Q: What does r2SCAN+rVV10 give for the reaction MnI* + Cl* + HI(g) → MnI2* + HCl(g) at a top Mn atom (originally bonded to 5 Cl) on MnCl₂(10-14) facet (in-plane supercell area: 1.58 nm2) (remark: not checked against measurements)?
A: The reaction energy ΔE for taking up the ligand is -0.08 eV.

Task: estimate the ωB97M-V//ωB97X-D3(BJ) result for gaseous Cr(CO)5(N2)⁺ (cation of: pentacarbonyl(dinitrogen)chromium).
Answer: spin multiplicity of the ground state 2